DFT results

formula & space group & system & theory & result \\
\hline
Ca$_{2}$Pd$_{4}$SnGeSi$_{2}$ & P4mm & (2+2) SL & MACE-MPA-0 (machine-learned potential) & volume per atom 19.3 A^3/atom \\
PtAu$_{3}$ & R$\bar{3}$m & - & DFT-PBEsol & density of states N(E) averaged over approximately E$_{F}$ ± 0.4 eV 0.390 states/eV per atom \\